Simulation summary

We ran BEEF-vdW on rev-vdW-DF2 geometries on an ordered monolayer of the phosphonic acid C11H25O3P (R-PO(OH)2 → RPO3H* + ½ H2, R = undecyl) on clean copper (100) surface (molecules packed at 4.51 per nm², 2 to a cell) (remark: this kind of calculation missed its lab check; such changes were mostly too negative) and found that its work function shift ΔΦ on coating is -0.68 eV.

When an ordered monolayer of the carboxylic acid C13H26O2 (R-COOH → RCOO* + ½ H2, R = dodecyl) on clean molybdenum (110) surface (molecules packed at 4.77 per nm², 1 to a cell) is calculated with optB88-vdW on rev-vdW-DF2 geometries (remark: this kind of calculation missed its lab check; such changes were mostly too negative; noisy by about 0.05 eV; a carboxylate has bent over, and binds through its carbon too), the work function shift ΔΦ on coating is -0.83 eV.